monoclinic Al3 As1 P1 Sb1 [Cm]
functional: DFT-PBEsol
lowest zone-center optical phonon frequency (negative if imaginary): 72.92 cm-1

rhombohedral Se8 Sn3 Zr1 [R-3m]
functional: PET-OMat-S (machine-learned potential)
lowest zone-center optical phonon frequency (negative if imaginary): 30.74 cm-1

orthorhombic Cd2 Ge2 Se1 Te3 [Pmmm]
functional: PET-OMat-S (machine-learned potential)
lowest zone-center optical phonon frequency (negative if imaginary): -116.9 cm-1

SnSiO4 [Cmmm], at 8 GPa
functional: r2SCAN+rVV10
lowest zone-center optical phonon frequency (negative if imaginary): 122.0 cm-1

hexagonal Nb1 P1 [P-6m2], ε_biax = +1.5% in the (0001) plane
functional: DFT-PBEsol
lowest zone-center optical phonon frequency (negative if imaginary): 339.1 cm-1

orthorhombic Ge1 S3 Se1 Sn1 [Ima2]
functional: SevenNet-0 (machine-learned potential)
lowest zone-center optical phonon frequency (negative if imaginary): 45.41 cm-1

PtPd4RuSi3 [Pm]
functional: SevenNet-0 (machine-learned potential)
lowest zone-center optical phonon frequency (negative if imaginary): 36.24 cm-1

cubic Be1 F2 [Fm-3m]
functional: DFT-PBEsol
lowest zone-center optical phonon frequency (negative if imaginary): -315.1 cm-1
mean electronic dielectric constant ε∞: 2.555
directionally averaged long-wavelength refractive index: 1.599
ne − no: 0.000
expt.: Be1 F2 (amorphous): refractive index = 1.275 (visible light, printed wavelength doubtful)